[GGA-PBEsol] AlN₄Sc₂Y (space group I-4m2): average electron effective mass = 0.20 m_0
[r²SCAN] B2 AlPt: bulk modulus B = 206 GPa
[PET-OMAD-S (machine-learned potential)] ordered Hf₀.₅Zr₀.₅N (space group P-6m2): elastic constant C44 = 140.6 GPa, Poisson's ratio from the Hill-averaged bulk and shear moduli = 0.237, polycrystalline P-wave velocity = 6.377 km s⁻¹, transverse elastic wave velocity in the polycrystal = 3.742 km s⁻¹, ΘD (elastic) = 546.6 K
[MACE-MPA-0 (machine-learned potential)] β-O₇Si₂Y₂, +1% uniaxial strain parallel to [010]: min. optical phonon freq. at Γ (imag. as negative) = 111.1 1/cm
[PBE+D3(BJ)] ordered Sb₂S₁.₅Te₁.₅, sheet, biaxially strained in plane by +2% (remark: doubtful): electron affinity = 5.19 eV
[r²SCAN] TaSbO5 (space group I4mm), at 4 GPa: average electron effective mass = 1.24 m_0
[PET-OMat-S (machine-learned potential)] CoRhPt2Cu2 (space group Pmm2): enthalpy of formation = -0.02 eV per atom
[RPBE] Ga₂Li (space group Fm-3m): elastic constant C44 = 5.60 GPa, Poisson's ratio from the Hill-averaged bulk and shear moduli = 0.424, polycrystalline P-wave velocity = 2.945 km s⁻¹, transverse elastic wave velocity in the polycrystal = 1.068 km s⁻¹, ΘD (elastic) = 135.9 K
[GGA-PBEsol] perovskite F₃KZn (space group Pm-3m), -2% uniaxial strain parallel to [001]: E(ε) − E(0) = 2.220 meV per atom, uniaxial stress σ (positive in tension) = -2.418 GPa
[RPBE] C₂HfN₂Ta₃ (space group P3m1), -0.8% uniaxial strain parallel to [0001]: N(E) within ~0.2 eV of EF = 0.407 states/eV per atom
[MACE-MPA-0 (machine-learned potential)] WMoN2 (space group C2/m), -1% uniaxial strain along [010]: E(ε) − E(0) = 1.777 meV per atom, uniaxial stress σ (positive in tension) = -5.780 GPa
[GGA-PBE] Si₄Ti₃W (space group Pmm2), -4.5% uniaxial strain parallel to [001]: theoretical VBM–CBM gap = 0.00 eV
[rev-vdW-DF2] F₂OSn₂ (space group C2/m), uniaxial strain ∥ [001]: -2.25%, transverse dimensions constant: average distance from each atom to its closest neighbor = 2.132 Å, shortest bond length from O to its first coordination sphere = 2.072 Å, longest O–X distance (X = first-shell neighbor) = 2.123 Å
[PBE+D3(BJ)] MoS₂Se₂Sn (space group R3m): enthalpy of formation = -0.39 eV per atom
[PET-OMat-S (machine-learned potential)] CoNbRu (space group Imma), -2% (100) biaxial strain: E(ε) − E(0) = 14.21 meV per atom, average in-plane stress (σxx + σyy)/2 (tensile > 0) = -8.264 GPa
[GGA-PBE] C₃Ge₅ (space group P3m1): N(E) within ~0.2 eV of EF = 0.294 states/eV per atom